Si(100)-(2×1), with one H on each dimer atom, etch step (*Si)2(*SiH)SiH + F2(g) → (*Si)(*SiH)SiHF + *SiF (F2 breaking the Si-Si back bond; biaxially strained by -2%), 1.14 nm² cell by r2SCAN+rVV10 => shorter newly formed Si-F bond length in the product 1.61 Å, longer new Si-F bond, product-state length 1.63 Å